{"formula": "gas-phase dissociative electron attachment e⁻ + CrO2(NMe2)2 → CrO(NMe2)2⁻ + O", "xc": "r2SCAN-D4//ωB97X-D3(BJ)", "remark": "not checked against measurements; the double hybrid and the other functionals disagree", "thermodynamic threshold energy at 0 K [eV]": 4.75}
{"formula": "V_O defect in the interface region of HfO2 on Ge(001)", "case": "0.2 Å into the amorphous HfO2 from interface 2, the lower (001) face of Ge against HfO2, at a site bonded to 2 Ge + 1 Hf", "xc": "r2SCAN", "remark": "one site in one model; one charge is only metastable; includes a wider rearrangement of the stack; the carrier is trapped on other atoms nearby; a lower structure may be missing; the same calculation in HSE06 missed its lab check", "defect level (+2/+1) above EV of germanium [eV]": -0.19}
{"formula": "HfS2-supported PtSSe layer (Se-Pt-S upward) in AbC AcB registry", "case": "site letters run upward, cations lowercase and anions uppercase, layers constrained to equal in-plane lattice constants", "xc": "LDA", "remark": "not checked against measurements", "valence band edge referenced to the upper vacuum level [eV]": -6.511, "CBM vs. vacuum (top surface) [eV]": -6.103}
{"formula": "hydroxylated α-Al2O3(0001), with 15.3 bridging OH per nm²", "case": "C atom (in a molecule with no bond to the surface; bonded to O and Co; one of 6 alike) of intact adsorbed dicobalt hexacarbonyl tert-butylacetylene, coverage 0.73 per nm²", "xc": "PBEsol ΔSCF on r2SCAN+rVV10 geometries", "remark": "its lab check passed, but had no case like this; less sure, as electrons probably drifted into a level that the hole pulls down", "C 1s binding energy (referenced to the vacuum level of the adsorbate-free surface, calibrated to one measured line) [eV]": 292.29}
{"formula": "LiTaO3", "sg": "R3c", "case": "LiNbO3-type structure, in biaxial tension in (11-20), equal strains in the plane, free along its normal", "xc": "r2SCAN", "remark": "past the first instability in r2SCAN", "mean in-plane true stress σ∥ (biaxial ε = 8%) [GPa]": 14.6, "mean in-plane true stress σ∥ (biaxial ε = 10%) [GPa]": 15.5, "mean in-plane true stress σ∥ (biaxial ε = 12%) [GPa]": 16.4, "mean in-plane true stress σ∥ (biaxial ε = 14%) [GPa]": 16.9, "mean in-plane true stress σ∥ (biaxial ε = 15.2%) [GPa]": 17.0, "mean in-plane true stress σ∥ (biaxial ε = 16%) [GPa]": 16.9}
{"formula": "amorphous In-Ga-O with In:Ga = 2:1", "case": "O atom (bonded to 3 In and 1 Ga; 3.05 Å from the defect) at an O vacancy (charge 0; the missing O was bonded to 2 In and 2 Ga; nearest metals Ga at 1.6 Å, In at 2.1 Å, Ga at 2.2 Å, In at 2.4 Å and Ga at 3.4 Å)", "xc": "r2SCAN", "remark": "not checked against measurements; a learned potential made the glass; the structure isn't a minimum in HSE06; with the core hole its sign may differ", "O 1s binding energy shift in the initial-state approximation, relative to the O mean in the pristine film [eV]": -0.04, "ΔEB(O 1s, initial state) with respect to the same site in the defect-free cell [eV]": -0.07}
{"formula": "a-In–Ga–Zn–O with cation ratio In:Ga:Zn = 2:3:1", "case": "Ga atom (bonded to 4 O; 3.39 Å from the defect) at an O vacancy holding one H (charge -1; as H on metal; the missing O was bonded to 2 In, 1 Ga and 1 Zn; nearest metals In at 1.7 Å, Zn at 2.2 Å, Ga at 2.3 Å, In at 3.1 Å and Ga at 3.4 Å)", "xc": "r2SCAN", "remark": "not checked against measurements; a learned potential made the glass; it may ionize in a larger cell; metals trap two of the electrons, and in HSE06 such forms are almost never as stable as charge +1; without the cell's charged background, about 0.2 eV higher per unit of positive charge; with the core hole its sign may differ", "Ga 1s binding energy shift in the initial-state approximation, relative to the Ga mean in the pristine film [eV]": 0.08, "ΔEB(Ga 1s, initial state) with respect to the same site in the defect-free cell [eV]": 0.06}
{"formula": "HfO2 (amorphous, 6.7 surface F per nm²)", "case": "surface Hf atom (bonded to 3 O and 3 F, and to Cl of the adsorbate; 2.7 Å below the adsorbate-free surface's top heavy atom) beside intact adsorbed AlCl3, 0.84 nm⁻² coverage", "xc": "PBEsol ΔSCF on r2SCAN+rVV10 geometries", "remark": "its lab check passed, but had no case like this; one small patch, and a learned potential made the glass; the surface is metastable, as it has a lower form; its calibration, in a metal, may not carry over; less sure for a transition metal in a compound", "Hf 4f7/2 binding energy (referenced to the vacuum level of the adsorbate-free surface, calibrated to one measured line) [eV]": 22.28}
{"formula": "Ti substituting for Al at the coincidence interface of IrAl(110) with O-terminated α-quartz SiO2(0001)", "case": "one solute atom per 1.27 nm², matched at 10:6 surface cells, rotated by 0°, SiO2 strained by 1.4% and -0.6%", "xc": "r2SCAN", "remark": "this method missed its lab check; an idealized interface, with no sites tried inside the SiO2; the partner has distorted; the host has moments that may be an artifact; the conductor would break within itself first; the fracture surfaces are metastable; the bare oxygen-rich face may have a lower form", "Rice-Wang embrittlement energy per solute atom, signed negative for embrittlers and positive for cohesion enhancers, solute ending up on the IrAl fracture surface [eV]": 0.54, "ΔW_sep (solute on the IrAl fracture surface) [J m-2]": 0.07}
{"formula": "oxygen-doped wurtzite Al0.75Sc0.25N (6.25% of the anion sites) with 2.08% compensating cation vacancies", "case": "(0001) film, -3% biaxial strain, Al35Sc12N45O3 SQS cell, homogeneous polarization switching via the h-BN-like structure", "xc": "HSE06 on r2SCAN+rVV10 geometries", "remark": "not checked against measurements", "ferroelectric switching energy barrier [meV per formula unit]": 505.5}
{"formula": "atomic Cl adsorbed on Co/Si-terminated CoSi(100) precovered with 0.6 iPr-dad per nm²", "case": "1.56 nm² cell, iPr-dad: 1,4-diisopropyl-1,4-diazabutadiene", "xc": "optB88-vdW//rev-vdW-DF2", "remark": "the same calculation in rev-vdW-DF2 missed its lab check on clean surfaces; the clean surface's cell may differ in width", "shift in adsorption energy vs. the clean surface (positive if weaker) [eV]": -0.20}
{"formula": "Si2N2O (amorphous, surface groups per nm²: 1.7 NH2, 3.4 OH, 3.4 NH)", "case": "etch step (*N)(*O)2Si(OH) + H2O(g) + H2O(g) → (*N)(*O)Si(OH)2 + *OH + H2O(g) (H2O breaking the Si-O back bond, with a second H2O as the proton's relay), reaction site: Si, initial bonds to O: 1.62, 1.63 and 1.63 Å, to N: 1.71 Å, bond broken: 1.63 Å, cell area: 1.18 nm²", "xc": "r2SCAN+rVV10", "remark": "one patch of a glass that a learned potential made; one site of one small amorphous model; the surface is metastable, as it has a lower form", "calculated band gap of the thin slab before the reaction step, including surface states [eV]": 4.46}
{"formula": "diamond (carbon)", "case": "Sn substitutional neighboring a Be substitutional (Sn_C–Be_C), charge -1, spin 1/2, about C3v symmetry, nucleus: C with 3 C at 1.50 to 1.51 Å and 1 Sn at 1.93 Å, 3.3 Å from the atom with the most spin, mean of 3 alike", "xc": "HSE06", "A_iso(¹³C) [MHz]": 14.2, "¹³C anisotropic hyperfine parameter b (A∥ = a + 2b) [MHz]": 2.72, "N↑ − N↓ in the atom's Voronoi cell [electrons]": 0.024, "l = 0 projected spin population in the atom's PAW sphere [electrons]": 0.002, "p-orbital spin population in the atom's PAW sphere [electrons]": 0.012}
{"formula": "cubic Y2O3", "sg": "Ia-3", "case": "Hf on Y's site next to interstitial H, charge +1, spin 1/2, on the Y site with 6 O at a mean 2.28 Å, about C1 symmetry, nucleus: O with 4 Y at 2.24 to 2.33 Å and 1 H at 2.52 Å, 2.52 Å from the atom with the most spin", "xc": "r2SCAN on HSE06 geometries", "remark": "this charge is never the stable one", "¹⁷O nuclear quadrupole coupling e²Qq/h [MHz]": -1.11, "N↑ − N↓ in the atom's Voronoi cell [electrons]": 0.053}
{"formula": "Cu(111) (clean surface)", "case": "surface Cu atom (bonded to 9 Cu, and to W of the adsorbate; 0.1 Å below the adsorbate-free surface's top heavy atom; one of 2 alike) beside the adsorbed product of the step W(CO)5* → W(CO)4* + CO* (earlier: W(CO)6 dissociates at its bond to CO), 1.14 nm⁻² coverage", "xc": "RPBE ΔSCF on r2SCAN+rVV10 geometries", "remark": "its lab check passed, but had no case like this; the product may have lower forms", "Cu 2p3/2 BE (vs. EF, one-point calibration to experiment) [eV]": 932.73, "ΔEB(Cu 2p3/2) relative to the substrate line [eV]": -0.09}
{"formula": "bare AlN(10-10)", "case": "C atom (in C4F3; bonded to 2 C, and to N of the surface) of reacted hexafluorobutadiene (split into 3 × F (on Al) and C4F3 (on Al and N)), coverage 1.08 per nm²", "xc": "PBEsol ΔSCF on r2SCAN+rVV10 geometries", "remark": "its lab check passed, but had no case like this; other products may be lower; less sure, as electrons probably drifted into a level that the hole pulls down", "C 1s binding energy (referenced to the vacuum level of the adsorbate-free surface, calibrated to one measured line) [eV]": 291.31}
{"formula": "antipolar orthorhombic Pbca Hf0.5Zr0.5O2 with a lithium cation fraction of 6.25% and a compensating oxygen-vacancy concentration of 4.69% of O sites", "case": "unstressed, disorder represented by a single Hf15Zr15Li2O61 quasirandom cell", "xc": "r2SCAN", "remark": "not checked against measurements", "calculated energy band gap (counting any defect levels) [eV]": 4.25}
{"formula": "SiH3SiH2SiH2 adsorbed on Ni/Si-terminated NiSi(111) precovered with 1.7 CH2CHCH2 per nm²", "case": "1.16 nm² cell", "xc": "RPBE//rev-vdW-DF2", "remark": "the same calculation in rev-vdW-DF2 missed its lab check on clean surfaces", "formation energy w.r.t. SiH4(g) + H2(g) [eV]": -0.08, "shift in adsorption energy vs. the clean surface (positive if weaker) [eV]": 0.04}
{"formula": "wurtzite AlN alloyed with Y at 33.3% of the cation sites", "case": "(0001) film, +1% biaxial strain, Al32Y16N48 SQS cell, homogeneous polarization switching via the h-BN-like structure", "xc": "HSE06 on r2SCAN+rVV10 geometries", "calculated energy band gap (at the transition state) [eV]": 2.61}
{"formula": "an extra Rh atom in amorphous TiO2", "case": "charge +3, mean over cells", "xc": "HSE06 on r2SCAN geometries", "remark": "not checked against measurements; a learned potential made the glass", "migration barrier over 10 Å from the lowest-energy site [eV]": 3.39}
{"formula": "N diffusion along the Σ11 (113)[1-10] symmetric tilt grain boundary in bcc Mo", "xc": "r2SCAN", "remark": "this method missed its lab check", "Ea along [1-10], with any defect formation energy included [eV]": 1.31, "Ea along [33-2], with any defect formation energy included [eV]": 3.35, "activation energy in the easiest direction minus the bulk value [eV]": 0.52, "effective boundary activation energy with segregation, Qgb + E_seg, minus the bulk activation energy (lowest-Q direction) [eV]": -2.01}
{"formula": "bare β-Si3N4 (10-10) surface", "case": "surface N atom (bonded to 4 Si; 1.9 Å below the adsorbate-free surface's top heavy atom; one of 2 alike) beside reacted AlCl3 (split into AlCl (on N) and 2 × Cl (on Si)), 0.76 nm⁻² coverage", "xc": "PBEsol ΔSCF on r2SCAN+rVV10 geometries", "remark": "its lab check passed, but had no case like this; other products may be lower", "N 1s binding energy (referenced to the vacuum level of the adsorbate-free surface, calibrated to one measured line) [eV]": 404.01, "ΔEB(N 1s) relative to the substrate line [eV]": 0.35}
{"formula": "CH3OH* → CH3O* + H* step on ruthenium(0001) carrying 1.9 preadsorbed 1,3-cyclohexadiene (chd) molecules per nm²", "case": "1.59 nm² cell, chd: 1,3-cyclohexadiene", "xc": "rev-vdW-DF2", "remark": "not checked against measurements", "energy change of the surface reaction, each species adsorbed on its own [eV]": -0.57}
{"formula": "otherwise clean GaAs(110) surface", "case": "reaction C2H5* + H* → C2H6(g) (recombinative desorption) at two bonded surface atoms (Ga-C2H5 and As-H), A = 1.35 nm² per surface cell", "xc": "ωB97M-V//r2SCAN+rVV10", "remark": "r2SCAN+rVV10 missed its lab check on barriers; a higher saddle may lie on the way", "activation energy [eV]": 1.74, "energy barrier of the reverse surface reaction, from adsorbed products [eV]": 2.12}
{"formula": "lone vanadium adatom on a hexagonal BN monolayer", "xc": "PBEsol", "remark": "the same calculation in r2SCAN+rVV10 missed its lab check on barriers", "surface migration energy by the hopping mechanism, easiest direction [eV]": 0.264}
{"formula": "wurtzite gallium mononitride", "sg": "P6_3mc, #186", "case": "Mn substituting for Ga (Mn_Ga), charge +1, spin 3/2, about Cs symmetry, nucleus: N with 1 Mn at 1.88 Å and 3 Ga at 2.00 to 2.01 Å, 1.88 Å from the atom with the most spin", "xc": "r2SCAN on HSE06 geometries", "¹⁴N NQCC [MHz]": 1.12, "N↑ − N↓ in the atom's Voronoi cell [electrons]": -0.042}
{"formula": "hydroxylated wurtzite ZnO(0001) surface with 5.6 OH per nm² in bridge sites", "case": "Si atom (in SiH3; bonded to 3 H, and to O of the surface) of the adsorbed product of the step O-H* + SiH3(NiPr2) → O-SiH3* + HNiPr2, 0.92 nm⁻² coverage", "xc": "r2SCAN on r2SCAN+rVV10 geometries", "remark": "the slab has an unscreened polarization field; the product may have lower forms", "ground-state Bader charge of Si [e]": 2.78, "Bader charge on Si in the core-hole state, including the charge of the hole [e]": 2.17, "screening electrons gained by the adsorbate with the core hole (Bader count, which overstates charge transfer)": 0.33}
{"formula": "Ir", "sg": "Fm-3m", "case": "Os migration by the vacancy mechanism, on Ir's site, paired with a vacancy of Ir", "xc": "r2SCAN", "remark": "not checked against measurements", "activation energy for migration in three dimensions [eV]": 3.19, "highest transition-state energy among the impurity hops, referenced to the ground-state impurity–vacancy complex [eV]": 3.19, "binding energy of the solute–vacancy pair (positive values mean binding) [eV]": -0.01}
{"formula": "polar Pca2₁ Hf0.5Zr0.5O2 with cation-site fractions of 9.38% Al and 9.38% V", "case": "unstressed, disorder represented by a single Hf13Zr13Al3V3O64 quasirandom cell", "xc": "r2SCAN+rVV10", "remark": "not checked against measurements", "lattice parameter a [Å]": 5.284, "b-axis lattice constant [Å]": 4.974, "c-axis lattice parameter [Å]": 5.025}
{"formula": "alpha-cristobalite SiO2 (101) surface, single silanol coverage 4.9 /nm²", "case": "reaction O-Zr(NMe2)3* + OH → O-Zr(NMe2)2(NMeCH2)* + H2O (hydrogen abstraction by a radical; following O-H* + Zr(NMe2)4 → O-Zr(NMe2)3* + HNMe2; the grafted Zr is bonded to one O and one OH of the surface), A = 1.63 nm² per surface cell", "xc": "r2SCAN+rVV10", "remark": "not checked against measurements; no saddle was found; the starting surface has a lower form", "reaction barrier referenced to the starting point of the path [eV]": 0.00, "Ea,overall incl. desorption (largest energy increase from any state to a later one) [eV]": 0.22}
{"formula": "clean TiO2 anatase (101)", "case": "ordered monolayer of the sulfonic acid C10H5F17O3S (R-SO3H → RSO3* + H*, R = 1H,1H,2H,2H-perfluorodecyl, H* on a surface anion), 2.07 molecules per square nanometre, with 2 in the computational cell", "xc": "r2SCAN+rVV10 on rev-vdW-DF2 geometries", "remark": "this kind of calculation missed its lab check; such changes were mostly too negative", "work function change upon coating (vacuum level shift, no band bending) [eV]": 0.22}
{"formula": "orthorhombic-phase (100) Hf0.5Zr0.5O2 on top of a-Al2O3", "case": "Zr atom (bonded to 6 O at 2.12 to 2.29 Å; 2.1 Å from the defect's centre; 1.4 Å into the orthorhombic Hf0.5Zr0.5O2 from the interface) at an O vacancy (charge -1; spin moment 1 μB; at the interface) in a stack", "xc": "PBEsol ΔSCF on HSE06 geometries", "remark": "atoms' shifts narrowly missed their lab check; one small model of the interface; the alloy is an ordered stand-in", "initial-state component of the Zr 3d CLS vs. the same atom in the defect-free cell [eV]": -1.11, "final-state (screening) contribution to the Zr 3d binding energy shift relative to the same atom in the defect-free structure [eV]": -0.78}